Simulation summary

## CTa2 [P-3m1], on the lattice of CV2
PET-MAD-S 1.6 (machine-learned potential) results
bulk modulus: 663 GPa

## monoclinic TiNbAs2Cl2 [No. 10]
DFT (PBEsol) results
density of states within about 0.4 eV of the Fermi level: 0.507 states/eV per atom